DFT results

| crystal | system | theory | remark | result |
|---|---|---|---|---|
| free-standing (001) slab of polar orthorhombic (Pca21) ZrO2 with 6 cation layers | polar axis ∥ c, NH3 coverage of 2 per 27 Å² cell on each face, face signs from as-cut P | r²SCAN+rVV10 | not checked against measurements; the film left that phase as it relaxed, and what it became depends on the search | eff. coordination no., cation layer 1 from the positive-polarization side 6.5; eff. coordination no., cation layer 2 from the positive-polarization side 6.8; eff. coordination no., cation layer 3 from the positive-polarization side 6.8; eff. coordination no., cation layer 4 from the positive-polarization side 6.8; eff. coordination no., cation layer 5 from the positive-polarization side 6.7; eff. coordination no., cation layer 6 from the positive-polarization side 6.6 |
| free-standing (101) slab of polar orthorhombic (Pca21) Hf0.5Zr0.5O2 with 8 cation layers | polar axis: c, ordering: alternate Hf and Zr planes, cell area: 37 Å², adsorbed per face: 3 H2O/cell, positive-to-negative face transfer: 1 H⁺/cell | r²SCAN+rVV10 | not checked against measurements | eff. coordination no., cation layer 1 from the positive-polarization side 6.0; eff. coordination no., cation layer 2 from the positive-polarization side 7.0; eff. coordination no., cation layer 3 from the positive-polarization side 6.8; eff. coordination no., cation layer 4 from the positive-polarization side 6.8; eff. coordination no., cation layer 5 from the positive-polarization side 6.8; eff. coordination no., cation layer 6 from the positive-polarization side 6.8 |
| freestanding (211)-oriented antipolar Pbca HfO2 thin film with a thickness of 2 cation layers | pristine surface, indexed using lattice parameters 10.0, 5.2 and 5.0 Å | r²SCAN+rVV10 | not checked against measurements | cation layer 1 effective coordination number (layers numbered from the surface, mean of top and bottom) 5.7 |